Relaxed structures from a DFT study of interstitial Ta at the perfect 60° dislocation in Si (Fd-3m)

They can include metastable forms and reference structures, such as a clean host or a free molecule. Learned potentials proposed many of the starting structures, and made any amorphous part.

The defect in the dipole's cell (Si576Ta, net moment 1 μB), relaxed in r2SCAN:
577
Lattice="18.2425 -18.9558 -1.0481 21.6862 18.9558 0.6063 0 0 15.3992" pbc="T T T"
Si 23.815 -0.399 -0.188
Si 25.959 0.439 -0.204
Si 17.618 -2.756 -0.063
Si 19.853 -16.186 0.021
Si 22.131 -15.393 0.029
Si 22.243 -5.923 0.047
Si 15.47 -3.592 0.007
Si 22.078 -3.558 -0.034
Si 24.279 -2.74 -0.016
Si 15.503 -15.421 0.071
Si 15.643 -13.071 0.141
Si 22.283 -13.026 0.075
Si 24.553 -12.266 0.113
Si 17.848 -12.241 0.093
Si 17.886 -9.884 0.11
Si 24.589 -9.872 0.107
Si 20.095 -9.081 0.083
Si 13.493 -6.829 0.147
Si 20.035 -6.719 0.051
Si 26.829 -6.648 0.112
Si 15.634 -5.945 0.088
Si 29.083 -3.303 0.111
Si 11.295 -3.181 0.143
Si 13.535 -9.146 0.179
Si 26.843 -9.073 0.162
Si 29.081 -5.756 0.169
Si 11.335 -9.873 0.349
Si 31.536 -2.635 0.283
Si 10.895 -0.932 0.331
Si 32.258 -0.335 0.391
Si 9.123 -6.144 0.483
Si 38.862 -0.408 0.546
Si 34.545 0.394 0.492
Si 6.909 -6.787 0.605
Si 9.141 -3.858 0.589
Si 34.973 2.73 0.738
Si 4.999 -2.746 0.761
Si 30.812 3.817 0.872
Si 33.02 6.78 0.891
Si 5.448 -0.411 0.974
Si 7.72 0.312 1.04
Si 1.196 0.425 0.995
Si 30.814 6.108 0.992
Si 8.409 2.621 1.135
Si 28.595 9.862 1.141
Si 29.056 0.903 1.152
Si 28.653 3.154 1.334
Si 10.846 3.292 1.342
Si 10.841 5.745 1.294
Si 26.437 6.817 1.335
Si 13.077 9.065 1.304
Si 26.394 9.135 1.308
Si 15.354 12.289 1.335
Si 17.673 5.92 1.429
Si 24.294 5.938 1.394
Si 13.092 6.639 1.355
Si 19.884 6.718 1.428
Si 19.83 9.083 1.399
Si 15.327 9.885 1.357
Si 22.043 9.883 1.376
Si 22.09 12.243 1.397
Si 17.643 13.012 1.41
Si 24.299 13.071 1.351
Si 24.466 15.422 1.425
Si 15.621 2.73 1.492
Si 22.306 2.753 1.539
Si 17.828 3.554 1.511
Si 24.458 3.584 1.471
Si 20.161 16.204 1.497
Si 17.897 15.367 1.586
Si 13.973 -0.454 1.673
Si 20.531 -0.408 1.722
Si 27.182 -0.294 1.747
Si 16.11 0.393 1.659
Si 22.708 0.41 1.728
Si 18.741 -3.564 1.879
Si 25.528 -3.496 1.93
Si 14.368 -2.804 1.925
Si 20.921 -2.757 1.867
Si 16.537 -16.226 1.977
Si 18.772 -15.389 1.952
Si 18.934 -13.03 2.007
Si 21.172 -12.232 1.999
Si 21.215 -9.865 2.007
Si 16.79 -9.093 2.039
Si 23.452 -9.077 2.021
Si 16.728 -6.74 2.013
Si 23.409 -6.698 1.981
Si 18.91 -5.924 1.967
Si 25.642 -5.881 2.014
Si 12.36 -3.908 2.047
Si 27.772 -2.611 1.975
Si 14.577 -12.258 2.073
Si 14.607 -9.922 2.099
Si 27.97 -9.917 2.106
Si 30.217 -6.613 2.121
Si 12.428 -6.189 2.124
Si 32.507 -5.872 2.23
Si 32.624 -3.487 2.245
Si 31.205 0.698 2.231
Si 10.231 -9.162 2.311
Si 10.224 -6.863 2.37
Si 34.968 -2.736 2.388
Si 35.513 -0.411 2.441
Si 8.125 -2.951 2.55
Si 37.788 0.394 2.463
Si 5.862 -5.968 2.555
Si 5.94 -3.64 2.655
Si 31.765 2.925 2.749
Si 33.967 3.611 2.675
Si 10.85 -0.899 2.776
Si 34.059 5.943 2.778
Si 2.223 -0.392 2.918
Si 4.504 0.409 2.948
Si 8.573 -0.67 2.96
Si 4.97 2.748 3.002
Si 29.72 6.813 2.97
Si 29.697 9.119 3.034
Si 7.311 3.469 3.063
Si 7.424 5.86 3.094
Si 27.551 6.044 3.24
Si 9.71 6.603 3.195
Si 11.956 9.908 3.212
Si 25.305 9.936 3.228
Si 12.152 2.628 3.321
Si 14.284 5.883 3.301
Si 16.515 6.706 3.337
Si 23.188 6.731 3.318
Si 16.469 9.09 3.296
Si 23.131 9.087 3.296
Si 18.713 9.866 3.325
Si 18.765 12.235 3.338
Si 25.339 12.262 3.263
Si 21.009 13.037 3.334
Si 25.561 2.797 3.412
Si 14.396 3.5 3.381
Si 21.171 3.565 3.443
Si 27.652 3.719 3.364
Si 21.002 5.925 3.361
Si 21.214 15.397 3.412
Si 23.454 16.228 3.384
Si 12.69 0.309 3.503
Si 18.989 2.755 3.458
Si 17.215 -0.419 3.626
Si 19.377 0.407 3.617
Si 23.917 -0.388 3.674
Si 26.085 0.486 3.673
Si 22.095 -3.552 3.807
Si 17.618 -2.763 3.791
Si 24.31 -2.738 3.825
Si 19.833 -16.19 3.866
Si 15.474 -15.426 3.908
Si 22.114 -15.39 3.875
Si 22.275 -13.024 3.922
Si 17.841 -12.246 3.939
Si 20.095 -9.081 3.929
Si 20.039 -6.717 3.894
Si 15.63 -5.954 3.942
Si 22.251 -5.919 3.891
Si 15.475 -3.599 3.85
Si 11.221 -2.999 3.857
Si 15.632 -13.073 3.977
Si 24.547 -12.263 3.958
Si 17.884 -9.886 3.956
Si 24.588 -9.871 3.953
Si 26.843 -9.072 4.01
Si 26.827 -6.647 3.961
Si 29.078 -5.759 4.018
Si 29.065 -3.309 3.96
Si 13.538 -9.183 4.057
Si 13.504 -6.873 4.051
Si 11.334 -9.912 4.2
Si 31.496 -2.638 4.168
Si 32.067 -0.306 4.192
Si 9.132 -6.098 4.321
Si 34.411 0.414 4.331
Si 6.921 -6.767 4.447
Si 9.137 -3.799 4.412
Si 38.814 -0.419 4.378
Si 5.023 -2.748 4.63
Si 34.932 2.737 4.57
Si 33.016 6.734 4.742
Si 1.145 0.426 4.825
Si 30.812 3.77 4.764
Si 5.555 -0.423 4.867
Si 30.803 6.069 4.86
Si 7.895 0.29 4.979
Si 8.444 2.628 4.995
Si 28.601 9.878 4.986
Si 10.849 5.752 5.147
Si 26.426 6.854 5.13
Si 26.392 9.165 5.128
Si 10.862 3.302 5.199
Si 24.295 5.944 5.237
Si 13.097 6.642 5.206
Si 13.082 9.067 5.158
Si 15.336 9.868 5.219
Si 22.042 9.884 5.23
Si 15.378 12.26 5.214
Si 24.303 13.066 5.215
Si 15.61 2.729 5.339
Si 28.722 2.979 5.318
Si 24.449 3.589 5.324
Si 17.667 5.92 5.279
Si 19.881 6.715 5.284
Si 19.828 9.082 5.255
Si 22.088 12.246 5.253
Si 17.652 13.024 5.266
Si 17.83 15.39 5.336
Si 24.48 15.42 5.295
Si 20.117 16.197 5.334
Si 22.299 2.759 5.38
Si 17.823 3.55 5.361
Si 13.841 -0.5 5.496
Si 20.54 -0.409 5.549
Si 16.006 0.381 5.495
Si 22.703 0.414 5.54
Si 18.741 -3.57 5.725
Si 20.918 -2.758 5.703
Si 27.236 -0.321 5.667
Si 16.515 -16.226 5.819
Si 18.758 -15.395 5.8
Si 21.166 -12.237 5.849
Si 23.402 -6.704 5.83
Si 18.917 -5.928 5.814
Si 12.288 -3.74 5.811
Si 25.519 -3.508 5.782
Si 14.372 -2.809 5.764
Si 27.769 -2.641 5.839
Si 18.926 -13.036 5.855
Si 14.592 -12.276 5.927
Si 21.21 -9.87 5.855
Si 16.793 -9.093 5.888
Si 23.448 -9.084 5.869
Si 16.735 -6.739 5.861
Si 12.38 -6.065 5.939
Si 25.635 -5.891 5.865
Si 14.624 -9.95 5.958
Si 27.968 -9.916 5.955
Si 30.212 -6.612 5.974
Si 10.236 -9.15 6.147
Si 32.5 -5.869 6.082
Si 32.612 -3.48 6.122
Si 10.216 -6.846 6.207
Si 34.957 -2.738 6.197
Si 31.375 0.639 6.216
Si 35.464 -0.409 6.259
Si 37.757 0.394 6.297
Si 5.881 -5.964 6.408
Si 8.193 -2.951 6.42
Si 29.091 0.872 6.387
Si 5.993 -3.633 6.514
Si 34.006 3.611 6.546
Si 31.819 2.919 6.633
Si 34.075 5.94 6.637
Si 2.183 -0.388 6.733
Si 4.452 0.42 6.748
Si 4.963 2.751 6.837
Si 29.714 6.827 6.82
Si 8.781 -0.728 6.916
Si 7.308 3.482 6.9
Si 7.421 5.868 6.936
Si 29.702 9.132 6.88
Si 9.708 6.607 7.042
Si 27.579 3.885 7.131
Si 27.503 6.168 7.057
Si 23.138 9.086 7.145
Si 11.955 9.908 7.063
Si 25.324 9.909 7.087
Si 25.36 12.246 7.117
Si 12.155 2.595 7.179
Si 25.56 2.794 7.25
Si 14.393 3.487 7.234
Si 14.281 5.872 7.153
Si 21.011 5.921 7.212
Si 16.513 6.696 7.193
Si 23.197 6.733 7.167
Si 16.469 9.078 7.157
Si 18.708 9.868 7.181
Si 18.755 12.239 7.193
Si 20.998 13.037 7.189
Si 23.417 16.232 7.224
Si 18.992 2.754 7.306
Si 21.177 3.56 7.296
Si 21.172 15.399 7.252
Si 17.215 -0.415 7.442
Si 12.755 0.281 7.425
Si 19.39 0.405 7.447
Si 23.805 -0.399 7.505
Si 25.946 0.442 7.494
Si 22.066 -3.562 7.645
Si 17.617 -2.758 7.634
Si 19.841 -16.188 7.711
Si 22.123 -15.395 7.722
Si 20.032 -6.723 7.745
Si 22.239 -5.927 7.738
Si 15.47 -3.594 7.705
Si 24.262 -2.743 7.653
Si 15.491 -15.43 7.775
Si 15.637 -13.079 7.838
Si 22.278 -13.028 7.77
Si 24.549 -12.269 7.809
Si 17.842 -12.246 7.79
Si 17.882 -9.888 7.806
Si 24.586 -9.876 7.804
Si 20.091 -9.085 7.779
Si 13.493 -6.833 7.845
Si 26.821 -6.654 7.811
Si 15.633 -5.947 7.785
Si 29.057 -3.312 7.825
Si 11.299 -3.182 7.844
Si 13.534 -9.15 7.875
Si 26.84 -9.078 7.861
Si 29.072 -5.764 7.874
Si 11.336 -9.885 8.044
Si 10.899 -0.933 8.032
Si 31.507 -2.639 8.057
Si 32.227 -0.341 8.147
Si 9.124 -6.144 8.182
Si 38.819 -0.402 8.219
Si 34.509 0.378 8.244
Si 6.91 -6.789 8.304
Si 9.145 -3.858 8.289
Si 34.96 2.717 8.44
Si 5.003 -2.747 8.452
Si 30.813 3.802 8.611
Si 33.023 6.764 8.582
Si 5.452 -0.411 8.665
Si 7.723 0.311 8.734
Si 1.169 0.427 8.676
Si 30.816 6.096 8.706
Si 29.033 0.895 8.825
Si 8.409 2.62 8.831
Si 28.596 9.86 8.84
Si 28.643 3.147 9.034
Si 10.846 3.29 9.039
Si 10.84 5.742 8.991
Si 26.438 6.814 9.035
Si 13.075 9.056 9.007
Si 26.396 9.132 9.008
Si 24.3 13.069 9.05
Si 17.673 5.918 9.129
Si 24.294 5.937 9.093
Si 13.091 6.633 9.054
Si 19.884 6.716 9.13
Si 19.83 9.08 9.102
Si 15.328 9.868 9.073
Si 22.044 9.881 9.076
Si 22.091 12.24 9.097
Si 15.354 12.266 9.077
Si 17.633 13.019 9.128
Si 24.471 15.42 9.115
Si 15.622 2.729 9.191
Si 22.306 2.752 9.237
Si 17.829 3.552 9.21
Si 24.457 3.584 9.17
Si 17.827 15.391 9.15
Si 20.119 16.215 9.199
Si 13.975 -0.455 9.374
Si 20.53 -0.408 9.42
Si 27.159 -0.299 9.44
Si 16.112 0.392 9.36
Si 22.706 0.409 9.426
Si 18.789 -15.378 9.649
Si 18.742 -3.565 9.575
Si 25.458 -3.515 9.599
Si 14.371 -2.805 9.626
Si 20.923 -2.757 9.559
Si 27.665 -2.638 9.636
Si 16.561 -16.205 9.674
Si 18.94 -13.022 9.703
Si 21.175 -12.231 9.696
Si 21.211 -9.867 9.703
Si 16.79 -9.093 9.737
Si 23.445 -9.086 9.717
Si 16.728 -6.741 9.711
Si 23.392 -6.708 9.675
Si 18.912 -5.925 9.664
Si 25.618 -5.899 9.708
Si 12.363 -3.909 9.748
Si 14.576 -12.26 9.77
Si 14.606 -9.923 9.796
Si 27.956 -9.935 9.805
Si 30.184 -6.645 9.827
Si 12.43 -6.191 9.823
Si 10.233 -9.165 10.007
Si 32.469 -5.892 9.956
Si 32.489 -3.511 10.049
Si 34.974 -2.772 10.035
Si 31.129 0.652 9.963
Si 10.225 -6.865 10.067
Si 8.126 -2.951 10.247
Si 35.601 -0.387 10.154
Si 37.833 0.417 10.176
Si 5.862 -5.966 10.252
Si 5.94 -3.638 10.35
Si 33.954 3.601 10.373
Si 10.85 -0.899 10.476
Si 31.759 2.871 10.485
Si 34.055 5.937 10.477
Si 2.223 -0.39 10.592
Si 4.503 0.409 10.633
Si 8.573 -0.669 10.657
Si 4.969 2.746 10.693
Si 29.718 6.818 10.673
Si 29.696 9.122 10.735
Si 7.309 3.464 10.757
Si 7.419 5.853 10.79
Si 27.551 6.04 10.94
Si 9.705 6.592 10.892
Si 11.943 9.886 10.912
Si 25.307 9.935 10.927
Si 12.15 2.626 11.02
Si 14.283 5.879 11.001
Si 16.517 6.696 11.04
Si 23.189 6.73 11.017
Si 16.473 9.077 11.004
Si 23.133 9.085 10.995
Si 18.712 9.867 11.026
Si 18.764 12.238 11.042
Si 25.341 12.261 10.961
Si 21.009 13.035 11.032
Si 25.555 2.797 11.112
Si 14.396 3.497 11.08
Si 21.173 3.563 11.144
Si 27.647 3.713 11.066
Si 21.004 5.922 11.061
Si 21.222 15.395 11.084
Si 23.459 16.229 11.066
Si 12.69 0.308 11.202
Si 18.99 2.753 11.158
Si 17.218 -0.42 11.327
Si 19.38 0.405 11.318
Si 23.915 -0.389 11.373
Si 26.083 0.488 11.374
Si 22.087 -3.55 11.507
Si 17.626 -2.763 11.492
Si 24.297 -2.739 11.524
Si 19.853 -16.182 11.561
Si 15.559 -15.357 11.615
Si 22.125 -15.391 11.571
Si 22.272 -13.03 11.62
Si 17.868 -12.219 11.64
Si 20.104 -9.071 11.629
Si 20.041 -6.71 11.594
Si 15.633 -5.954 11.642
Si 22.251 -5.917 11.591
Si 15.481 -3.599 11.551
Si 28.8 -3.462 11.599
Si 11.22 -3 11.557
Si 15.662 -13.021 11.68
Si 24.538 -12.28 11.657
Si 17.894 -9.867 11.656
Si 24.565 -9.897 11.652
Si 26.809 -9.118 11.71
Si 26.766 -6.716 11.66
Si 28.983 -5.856 11.712
Si 13.539 -9.183 11.756
Si 13.506 -6.872 11.75
Si 11.334 -9.908 11.898
Si 31.06 -2.769 11.857
Si 31.742 -0.565 11.868
Si 9.132 -6.097 12.019
Si 6.92 -6.761 12.145
Si 9.135 -3.799 12.112
Ta 34.068 -1.723 12.104
Si 38.887 -0.414 12.064
Si 34.665 0.639 12.101
Si 5.021 -2.746 12.324
Si 35.012 2.913 12.302
Si 33.013 6.739 12.44
Si 1.19 0.433 12.515
Si 30.801 3.773 12.462
Si 5.549 -0.421 12.56
Si 30.801 6.072 12.56
Si 7.89 0.289 12.675
Si 8.44 2.626 12.693
Si 28.599 9.885 12.684
Si 10.845 5.747 12.847
Si 26.426 6.852 12.83
Si 26.392 9.164 12.828
Si 10.86 3.299 12.898
Si 24.295 5.944 12.938
Si 13.094 6.637 12.906
Si 13.076 9.06 12.859
Si 15.333 9.862 12.919
Si 22.044 9.882 12.927
Si 22.093 12.244 12.949
Si 15.368 12.252 12.918
Si 24.305 13.068 12.911
Si 15.61 2.729 13.039
Si 28.716 2.974 13.023
Si 24.448 3.589 13.026
Si 17.669 5.915 12.981
Si 19.882 6.713 12.982
Si 19.83 9.08 12.952
Si 17.64 13.03 12.961
Si 17.945 15.388 13.022
Si 24.478 15.423 12.985
Si 20.184 16.208 13.016
Si 22.3 2.757 13.081
Si 17.824 3.546 13.062
Si 13.841 -0.5 13.196
Si 16.007 0.38 13.195
Si 22.708 0.413 13.244
Si 20.544 -0.409 13.253
Si 18.748 -3.567 13.431
Si 20.928 -2.757 13.414
Si 27.242 -0.326 13.363
Si 16.581 -16.178 13.527
Si 18.806 -15.368 13.502
Si 23.395 -6.705 13.535
Si 18.921 -5.924 13.517
Si 12.288 -3.739 13.51
Si 25.488 -3.514 13.497
Si 14.373 -2.808 13.463
Si 27.719 -2.661 13.544
Si 18.947 -13.015 13.558
Si 14.598 -12.263 13.633
Si 21.18 -12.227 13.551
Si 21.214 -9.863 13.558
Si 16.798 -9.087 13.59
Si 23.448 -9.084 13.572
Si 16.739 -6.734 13.564
Si 12.381 -6.064 13.639
Si 25.624 -5.899 13.57
Si 32.45 -3.435 13.631
Si 14.627 -9.94 13.66
Si 27.959 -9.926 13.655
Si 30.195 -6.623 13.662
Si 32.471 -5.828 13.741
Si 10.236 -9.147 13.847
Si 10.216 -6.844 13.906
Si 31.358 0.604 13.866
Si 35.299 -2.67 13.998
Si 35.722 -0.351 13.998
Si 37.922 0.45 14.001
Si 5.88 -5.96 14.108
Si 8.187 -2.95 14.121
Si 29.086 0.874 14.111
Si 5.985 -3.629 14.215
Si 31.826 2.895 14.299
Si 33.997 3.651 14.276
Si 34.072 5.974 14.346
Si 2.196 -0.385 14.438
Si 4.46 0.421 14.452
Si 4.967 2.752 14.54
Si 29.708 6.841 14.513
Si 8.774 -0.727 14.616
Si 7.309 3.48 14.602
Si 7.418 5.864 14.638
Si 29.699 9.142 14.577
Si 9.705 6.601 14.744
Si 27.577 3.885 14.835
Si 27.502 6.168 14.758
Si 23.138 9.088 14.845
Si 11.944 9.903 14.761
Si 25.324 9.911 14.786
Si 25.359 12.249 14.816
Si 12.152 2.595 14.879
Si 14.392 3.487 14.934
Si 14.279 5.873 14.854
Si 21.012 5.921 14.911
Si 16.512 6.694 14.892
Si 23.197 6.734 14.868
Si 16.47 9.075 14.853
Si 18.708 9.868 14.873
Si 18.76 12.239 14.881
Si 21.003 13.035 14.881
Si 21.198 15.394 14.947
Si 23.433 16.235 14.922
Si 18.993 2.754 15.008
Si 25.561 2.791 14.951
Si 21.178 3.56 14.997
Si 17.216 -0.414 15.142
Si 12.752 0.281 15.125
Si 19.391 0.405 15.149
